Compound, Symmetry, System, Functional, Surface energy [J/m²]
lead tin oxide (PbSn₃O₈), "Cmmm, orthorhombic", "(100) surface, 6.8 Å thick", DFT-PBEsol, 1.0